Computed values

Crystal & Symmetry & Theory & Result \\
\hline
VSbP & I4/mmm & r²SCAN+rVV10 & density 5.84 g/cm3; energy above the convex hull of competing phases 254 meV per atom; atomisation energy per atom 4.13 eV per atom; DOS at EF 0.47 per eV per atom \\
Ta2WO7 & P21/c & r²SCAN+rVV10 & density 9.39 g/cm3; energy above the convex hull of competing phases 10 meV per atom; atomisation energy per atom 7.33 eV per atom; DOS at EF 0.06 per eV per atom \\
Ir6In2B & Fm-3m & DFT (r2SCAN) & density 17.59 g/cm3; energy above the convex hull of competing phases 36 meV per atom; atomisation energy per atom 6.12 eV per atom; DOS at EF 0.63 per eV per atom \\
Na10Cu6MgO12 & Cm & r²SCAN+U & density 3.85 g/cm3 \\